{"formula": "gaseous Sc(OAc)3", "case": "name: tris(acetato)scandium", "xc": "ωB97M-V//ωB97X-D3(BJ)", "change in cation energy upon geometry optimization from the neutral structure (cation rearranges) [eV]": -1.12}
{"formula": "pristine Ru(0001)", "case": "C atom (in C7H9; bonded to 3 H and C) of the adsorbed product of the step Ru(EtCp)2 → Ru(EtCp)* + EtCp*, adsorbed at an areal density of 0.99/nm²", "xc": "r²SCAN+rVV10", "remark": "the product may have lower forms", "shortest C-H bond distance [Å]": 1.09, "max. C-H bond distance [Å]": 1.10, "C-C bond distance [Å]": 1.52, "height relative to the topmost heavy atom of the surface before adsorption [Å]": 3.3}
{"formula": "nickel", "case": "chromium–vacancy pair moving on the nickel sublattice, path: the lowest for long-range travel", "xc": "DFT-PBEsol", "remark": "a rival form or path lies close; the same calculation in RPBE missed its lab check", "minimum eigenvalue of ΔPij = Pij(saddle) − ⟨Pij(ground state)⟩, averaged over orientations, P being the elastic dipole tensor (positive for expansion) [eV]": -0.8, "middle eigenvalue of ΔP = P_saddle − ⟨P_ground state⟩, with ⟨ ⟩ the average over orientations (positive for lattice expansion) [eV]": -0.4, "ΔP_max, largest principal elastic dipole of the transition state after subtracting the orientation-averaged ground-state dipole (positive for dilatation of the crystal) [eV]": 8.3}
{"formula": "the reaction Pt(CH2CHCH2)2* → Pt(CH2CHCH2)* + CH2CHCH2* on Si-terminated PtSi(011) (axes b < a < c) precovered with 3.8 CH2CHCH2 per nm²", "case": "1.58 nm² cell", "xc": "r²SCAN+rVV10//rev-vdW-DF2", "remark": "the same calculation in rev-vdW-DF2 missed its lab check on clean surfaces' barriers; the layer rearranges into a higher form than its reference, and a lower one may exist; no saddle, and the path may rise further", "energy barrier of the proposed pathway from the adsorbed reactant [eV]": 0.52}
{"formula": "intermediate complex in the ligand exchange Ta(CH₃)₃Cl₂ + Zn(C₂H₅)₂ → Ta(C₂H₅)(CH₃)₂Cl₂ + Zn(C₂H₅)(CH₃) in the gas phase", "case": "off-path singlet with both the original and the newly formed bonds", "xc": "PW6B95-D3(BJ)//ωB97X-D3(BJ)", "remark": "not checked against measurements", "ΔH_298 with respect to the isolated reactants [kJ/mol]": 8.0}
{"formula": "transition state 2 of the aqueous H₃O⁺ acid hydrolysis cleaving Si-O in Si(OH)F₂-OSiH₃, a cluster representing SiO₂", "case": "2 further explicit waters, etchant at 1 mol/L, associative path; at this point: H transfer", "xc": "ωB97M-V/SMD//B3LYP-D4", "Wiberg bond index (WBI) for the Si-O bond to the departing group": 0.47, "IAO charge on the central Si atom [e]": 2.01, "IAO charge q(O) of the leaving atom [e]": -0.89}
{"formula": "amorphous ternary oxide containing indium and zinc in a mole ratio of 1 to 3", "case": "O atom (bonded to 2 In and 2 Zn; 3.01 Å from the defect) at an O vacancy (charge 0; the missing O was bonded to 1 In and 3 Zn; nearest metals Zn at 1.6 Å, Zn at 1.8 Å, Zn at 1.8 Å, In at 2.6 Å and Zn at 3.1 Å)", "xc": "DFT-r2SCAN", "remark": "such values missed their lab check; a learned potential made the glass; the sign means little, as η is near 1", "C_Q(¹⁷O) [MHz]": 1.26, "electric field gradient asymmetry parameter": 0.99}
{"formula": "gaseous TeOF", "case": "name: fluorooxotellurium", "xc": "binary-encounter-Bethe (BEB) theory on G0W0 levels//ωB97X-D3(BJ)", "remark": "not checked against measurements", "energy of the electron-impact ionisation cross-section maximum [eV]": 84}
{"formula": "sublimation Os2(C5Me5)2H4(s) → Os2(C5Me5)2H4(g)", "case": "molecular solid, P2/c, 2 f.u. per primitive cell", "xc": "PBE0-D4//rev-vdW-DF2", "remark": "the same calculation in rev-vdW-DF2 missed its lab check on differences between like compounds", "magnitude of the static lattice energy (vibrations neglected) [kJ/mol]": 132.3, "heat of sublimation at 298 K [kJ/mol]": 132.4, "ΔE_disp (D4 part of the static sublimation energy) [kJ/mol]": 146.0}
{"formula": "the reaction Al(C2H5)3* → Al(C2H5)2* + C2H5* on Al/Co-terminated CoAl(110) precovered with 17.6 Co per nm²", "case": "0.91 nm² cell", "xc": "RPBE//rev-vdW-DF2", "remark": "the barrier may be far too high, as the path may not begin at the reactant's lowest pose; may include the slab's own magnetism; the barrier may be far too high, as the top wasn't joined to the reactant; the barrier may be too low, as DFT didn't follow the whole path; no saddle, as the path falls straight to the products", "E_max of the proposed path vs. gas-phase reactant [eV]": 1.32}
{"formula": "Si₂H₆ coadsorbed with acac on Rh(211) (acac preadsorbed at 1.7 nm⁻²)", "case": "1.78 nm² cell, acac: acetylacetonate", "xc": "RPBE//rev-vdW-DF2", "remark": "the same calculation in rev-vdW-DF2 missed its lab check on clean surfaces; it may split as it lands", "adsorption energy E_ads (negative = bound) [eV]": 0.23}
{"formula": "(OH + H)/AlN(10-10) at full coverage (one OH atop each surface Al, one H atop each surface N)", "case": "band of the O-H stretch of weakly hydrogen-bonded OH bonded to Al (4 modes per cell) at the reacting site before the step O-H* + HfCl4 → O-HfCl3* + HCl, slab model with a cell area of 0.9 nm²", "xc": "r²SCAN+rVV10", "remark": "not checked against measurements", "infrared intensity I⊥ (per cell, field perpendicular to the surface plane) [km/mol]": 56}
{"formula": "reaction of RuCl₄ with SiH₂Cl₂ to form Ru(SiHCl₂)Cl₃ and HCl in the gas phase", "xc": "transition-state theory with Eckart tunneling on PW6B95-D3(BJ)//ωB97X-D3(BJ)", "remark": "not checked against measurements; a ground state's spin is unsure; part of the path wasn't followed, so the barrier may be higher; needs a change of spin, so may be far slower; a path in another spin may be far faster", "log10 of the high-pressure-limit rate constant (cm³ molecule⁻¹ s⁻¹) for the singlet pathway at 100 °C": -25.7, "log10 of the high-pressure-limit rate constant (cm³ molecule⁻¹ s⁻¹) for the singlet pathway at 200 °C": -23.3, "log10 of the high-pressure-limit rate constant (cm³ molecule⁻¹ s⁻¹) for the singlet pathway at 300 °C": -21.7, "log10 of the high-pressure-limit rate constant (cm³ molecule⁻¹ s⁻¹) for the singlet pathway at 400 °C": -20.5}
{"formula": "gaseous AlH2Ph", "case": "name: dihydrido(phenyl)aluminium", "xc": "binary-encounter-Bethe (BEB) theory on G0W0 levels//ωB97X-D3(BJ)", "remark": "not checked against measurements", "Maxwellian electron-impact ionization rate coefficient at Te = 2 eV [m³/s]": 6.3e-16, "Maxwellian electron-impact ionization rate coefficient at Te = 3 eV [m³/s]": 4.8e-15, "Maxwellian electron-impact ionization rate coefficient at Te = 5 eV [m³/s]": 2.9e-14, "Maxwellian electron-impact ionization rate coefficient at Te = 10 eV [m³/s]": 1.4e-13}
{"formula": "clean β-Ga₂O₃(010) surface", "case": "N atom (bonded to 2 C and Hf, and to Ga of the surface; N-C 1.47 to 1.48 Å, N-Hf 2.51 Å, N-surface Ga 1.94 Å; one of 2 alike) of intact adsorbed HfCp(NMe2)3, adsorbed at an areal density of 0.73/nm²", "xc": "r²SCAN+rVV10", "remark": "the surface is metastable, as it has a lower form; partly dissociated, with a bond stretched by over 18%; a bond of the surface opens", "height relative to the topmost heavy atom of the surface before adsorption [Å]": 1.9}
{"formula": "perovskite SrHfO₃ with 2 In substituting for Hf and 1 O vacancy per 8 formula units", "case": "Pm-symmetry configuration, lowest in energy of those found, stress σ = 0, pseudocubic directions with c ≥ b ≥ a", "xc": "PBEsol on r²SCAN+rVV10 geometries", "remark": "this method missed its lab check", "optical relative permittivity parallel to a": 4.29, "b-axis optical permittivity": 4.50, "optical-frequency dielectric constant for E ∥ c": 4.50}
{"formula": "Si–N bond-breaking reaction between H₃PO₄ and SiF₃-NHSiF₃ (silicon nitride in the cluster approximation) under aqueous conditions", "case": "explicit solvation by 3 further H2O, 1 mol dm⁻³ etchant, associative mechanism as an alternative to the lowest route found", "xc": "PBE0-D3(BJ)/SMD//B3LYP-D4", "remark": "this method missed its lab check; ωB97M-V's Si-N barriers are far below those from measured etch rates", "activation free energy at 25 °C (largest rise from the reactants or any earlier minimum) [kJ/mol]": 42.2}
{"formula": "clean wz-ZnO(10-10) surface", "case": "C atom (in C9H17N2Zr; bonded to H, 2 C and Zr; one of 5 alike) of the adsorbed product of the step ZrCp(NMe2)3 → Zr(C5H5)(NMe2)2* + NMe2*, adsorbed at an areal density of 0.75/nm²", "xc": "r²SCAN ΔSCF on r²SCAN+rVV10 geometries", "remark": "not checked against measurements; the product may have lower forms", "core-level C 1s binding-energy shift relative to C bonded to H, 2 C and Zr in gaseous ZrCp(NMe2)3 [eV]": 0.61, "initial-state part of the C 1s shift (relative to C bonded to H, 2 C and Zr in gaseous ZrCp(NMe2)3) [eV]": 1.56, "final-state (screening) part of the C 1s shift (relative to C bonded to H, 2 C and Zr in gaseous ZrCp(NMe2)3) [eV]": -0.95}
{"formula": "SiF₃-OTi(OH)₃(aq)", "case": "initial state, bond at the dash not yet attacked", "xc": "B3LYP-D4/C-PCM", "interatomic distance r(Si-O) for the bond to the departing group [Å]": 1.567}
{"formula": "aluminium arsenide", "case": "hydrogen in an interstitial position paired with hydrogen in an interstitial position (Hᵢ–Hᵢ), charge 0, nearly D2d symmetry, local vibrational mode: the highest of 3, mainly a stretch of H-H", "xc": "DFT-r2SCAN", "anharmonic fundamental wavenumber without mode coupling [cm^-1]": 3628, "anharmonic wavenumber of the first overtone [cm^-1]": 6921, "anharmonic fundamental frequency with both H atoms replaced by D [cm^-1]": 2634, "ν(H)/ν(D) (anharmonic)": 1.377, "percentage change in wavenumber from harmonic to anharmonic [%]": -8.1}
{"formula": "MoF₅ + SiH₂I₂ → MoF₄I + SiH₂FI (gas-phase ligand exchange)", "xc": "transition-state theory with Eckart tunneling on r²SCAN-D4//ωB97X-D3(BJ)", "remark": "not checked against measurements", "log10 rate constant (cm3 molecule-1 s-1, 100 °C, high-P limit)": -16.9, "log10 rate constant (cm3 molecule-1 s-1, 200 °C, high-P limit)": -16.6, "log10 rate constant (cm3 molecule-1 s-1, 300 °C, high-P limit)": -16.4, "log10 rate constant (cm3 molecule-1 s-1, 400 °C, high-P limit)": -16.2}
{"formula": "monoclinic hafnium(IV) oxide", "sg": "P2₁/c", "case": "nitrogen-on-oxygen substitution paired with a tantalum-on-hafnium substitution (NO–TaHf), 4-coordinate O site, mean O–Hf bond length 2.20 Å, spin-only moments 1 μB (charge -1) and 2 μB (charge -2)", "xc": "DFT-HSE06", "remark": "the pair isn't bound at some charges", "trap level Et − Ev (2−/−) [eV]": 5.54, "trap depth Ec − Et (2−/−) [eV]": 0.18}
{"formula": "diamond-cubic Ge", "sg": "Fd-3m", "case": "S on Ge's site next to Sn on Ge's site, net spin 1 μB at charge +1 and 0 μB at charge 0", "xc": "DD-r²SCAN + one-dimensional multiphonon theory with HSE06 coupling", "remark": "it has rearranged away from the named sites; one vibration describes it poorly; such values missed their lab check badly, and real capture can be far faster", "direct multiphonon-emission cross section for valence-band hole capture at room temperature, q = 0 [cm²]": 9.8e-15}
{"formula": "OH/NH-terminated β-Si₃N₄(0001) (6.0 OH/nm², 6.0 NH/nm²)", "case": "etch step (*N)2(*NH)SiF + HCl(g) → (*N)(*NH)SiClF + *NH (HCl breaking the Si-N back bond (to *N)), lateral cell size: 1.50 nm²", "xc": "HSE06-D3(BJ)//r²SCAN+rVV10 with a CCSD(T) cluster correction", "remark": "r2SCAN+rVV10 missed its lab check on barriers; the surface is metastable, as it has a lower form", "activation energy Ea with respect to the adsorbed reactant state [eV]": 1.79}